[r2SCAN on HSE06 geometries] β-gallium(III) oxide (No. 12), substitutional silver impurity at the gallium site (AgGa), charge 0, spin 1, on the Ga site with 6 O at a mean 2.00 Å, about Cs symmetry, nucleus: Ga with 6 O at 1.93 to 2.09 Å, 3.13 Å from the atom with the most spin, mean of 2 alike: quadrupole coupling eQVzz/h of ⁶⁹Ga = 12.0 MHz, net spin on the atom (in its Voronoi cell) = -0.003 electrons
[PBEsol on HSE06 geometries] GaN (gallium nitride), lithium–tin defect pair (LiGa–SnGa), charge 0, spin 1/2, about C1 symmetry, nucleus: Ga with 4 N at 1.92 to 1.95 Å, 1.94 Å from the atom with the most spin: quadrupole coupling eQVzz/h of ⁶⁹Ga = 11.2 MHz, net spin on the atom (in its Voronoi cell) = -0.001 electrons
[DD-PBE0 on HSE06 geometries] ordered Hf0.5Zr0.5O2 (No. 7), fluorine–gallium defect pair (FO–GaHf), polar orthorhombic phase, Hf and Zr in alternate (001) planes, charge -1, spin 1/2, on the O site with 2 Hf and 1 Zr at a mean 2.11 Å, about C1 symmetry, nucleus: Ga with 3 O at 1.97 to 2.00 Å, part of the defect and with the most spin (remark: this charge is never the stable one): quadrupole coupling eQVzz/h of ⁶⁹Ga = 17.9 MHz, net spin on the atom (in its Voronoi cell) = 0.496 electrons
[PBEsol on HSE06 geometries] monoclinic zirconium dioxide, substitutional gallium impurity at the zirconium site (GaZr), charge +2, spin 3/2, about C1 symmetry, nucleus: Ga with 5 O at 1.87 to 2.17 Å, part of the defect, 2.17 Å from the atom with the most spin (remark: a lower, rearranged state exists): quadrupole coupling eQVzz/h of ⁶⁹Ga = -22.8 MHz, net spin on the atom (in its Voronoi cell) = -0.008 electrons